We ran r²SCAN on intermetallic Mg2CrAu (space group P4/mmm) and found that its mass per unit volume is 6.96 g/cc, its energy above the convex hull of competing phases is 111 meV atom⁻¹, its atomization energy per atom is 2.86 eV per atom and its total DOS at the Fermi energy is 0.27 per eV per atom.
When Cr6Se2S7 (space group Cc) is calculated with r2SCAN+rVV10, the mass per unit volume is 4.37 g/cc, the energy above the convex hull of competing phases is 58 meV atom⁻¹, the atomization energy per atom is 4.25 eV per atom and the total DOS at the Fermi energy is 0.29 per eV per atom.
When SrScCoRuAg (space group P2_1/m) is calculated with r²SCAN, the mass per unit volume is 5.98 g/cc, the energy above the convex hull of competing phases is 94 meV atom⁻¹, the atomization energy per atom is 4.19 eV per atom and the total DOS at the Fermi energy is 0.65 per eV per atom.
When ordered Hf1.5Ti0.5N (space group Amm2) is calculated with r²SCAN, the mass per unit volume is 11.59 g/cc, the energy above the convex hull of competing phases is 35 meV atom⁻¹, the atomization energy per atom is 6.91 eV per atom and the total DOS at the Fermi energy is 0.42 per eV per atom.
We ran r²SCAN on ZrTa2C2 (space group P3m1) (no spin) and found that its mass per unit volume is 11.62 g/cc, its atomization energy per atom is 8.04 eV per atom and its total DOS at the Fermi energy is 0.36 per eV per atom.
When intermetallic VMn3Pd2 (space group Cmmm) is calculated with r²SCAN, the mass per unit volume is 8.09 g/cc, the energy above the convex hull of competing phases is 39 meV atom⁻¹, the atomization energy per atom is 4.16 eV per atom and the total DOS at the Fermi energy is 0.27 per eV per atom.
We ran r2SCAN+U on potassium manganese fluoride (KMn2F7) (space group Cmce) and found that its mass per unit volume is 3.75 g/cc and its energy above the convex hull of competing phases is 98 meV atom⁻¹.
When Mo2SbO6 (space group P4_2/mnm) is calculated with r2SCAN+U, the mass per unit volume is 6.40 g/cc.
When cobalt gold telluride (CoAu2Te5) (space group P-1) is calculated with r2SCAN+rVV10, the mass per unit volume is 8.62 g/cc, the energy above the convex hull of competing phases is 59 meV atom⁻¹, the atomization energy per atom is 3.20 eV per atom and the total DOS at the Fermi energy is 0.26 per eV per atom.
When AgTaSb2S6 (space group R-3m) is calculated with r2SCAN+rVV10, the mass per unit volume is 4.43 g/cc, the energy above the convex hull of competing phases is 182 meV atom⁻¹ and the atomization energy per atom is 3.94 eV per atom.
When WSb2Se5 (space group P312) is calculated with r2SCAN+rVV10, the mass per unit volume is 6.70 g/cc, the energy above the convex hull of competing phases is 46 meV atom⁻¹ and the atomization energy per atom is 3.80 eV per atom.
When intermetallic Zr2AuIn2 (space group Pbam) is calculated with r²SCAN, the mass per unit volume is 9.59 g/cc, the energy above the convex hull of competing phases is 49 meV atom⁻¹, the atomization energy per atom is 4.41 eV per atom and the total DOS at the Fermi energy is 0.48 per eV per atom.
We ran r2SCAN+rVV10 on bismuth ruthenium fluoride (BiRuF7) (space group P1) and found that its mass per unit volume is 6.18 g/cc, its energy above the convex hull of competing phases is 36 meV atom⁻¹ and its atomization energy per atom is 3.95 eV per atom.
When sodium niobium nitride (NaNbN2) (space group R-3m) is calculated with r²SCAN, the mass per unit volume is 5.02 g/cc, the energy above the convex hull of competing phases is 12 meV atom⁻¹ and the atomization energy per atom is 5.26 eV per atom.
We ran r²SCAN on SrZr2O5 (space group Cmme) and found that its mass per unit volume is 5.22 g/cc, its energy above the convex hull of competing phases is 227 meV atom⁻¹ and its atomization energy per atom is 6.85 eV per atom.
When NiSiO3 (space group P-62m) (no spin) is calculated with r2SCAN+U+rVV10, the mass per unit volume is 3.49 g/cc.
When Ta2NO7 (space group P-1) is calculated with r2SCAN+rVV10, the mass per unit volume is 6.56 g/cc, the energy above the convex hull of competing phases is 37 meV atom⁻¹ and the atomization energy per atom is 6.37 eV per atom.
When SrCoO2F (space group P2_1/c) (NM calculation) is calculated with r2SCAN+U, the mass per unit volume is 5.21 g/cc.
We ran r²SCAN on barium ytterbium indium fluoride (Ba5YbIn4F24) (space group P4/m) and found that its mass per unit volume is 5.95 g/cc, its energy above the convex hull of competing phases is 13 meV atom⁻¹ and its atomization energy per atom is 4.85 eV per atom.
When lanthanum titanium gold oxide (La2TiAu4O2) (space group P4/mmm) is calculated with r²SCAN, the mass per unit volume is 10.18 g/cc, the energy above the convex hull of competing phases is 315 meV atom⁻¹, the atomization energy per atom is 5.02 eV per atom and the total DOS at the Fermi energy is 0.33 per eV per atom.
When copper hafnium oxide (CuHf2O5) (space group P2_1) is calculated with r²SCAN, the mass per unit volume is 9.23 g/cc, the energy above the convex hull of competing phases is 91 meV atom⁻¹ and the atomization energy per atom is 6.81 eV per atom.
We ran r2SCAN+rVV10 on CoSbSe3 (space group Pnma) (NM calculation) and found that its mass per unit volume is 6.51 g/cc and its atomization energy per atom is 3.48 eV per atom.
We ran r²SCAN on scandium tantalum osmium boride (Sc2TaOs5B2) (space group P4/mbm) and found that its mass per unit volume is 14.91 g/cc, its energy above the convex hull of competing phases is 21 meV atom⁻¹, its atomization energy per atom is 7.42 eV per atom and its total DOS at the Fermi energy is 0.66 per eV per atom.
We ran r2SCAN+rVV10 on hafnium molybdenum telluride (Hf8Mo8Te35) (space group P-3) (NM calculation) and found that its mass per unit volume is 7.37 g/cc and its atomization energy per atom is 4.29 eV per atom.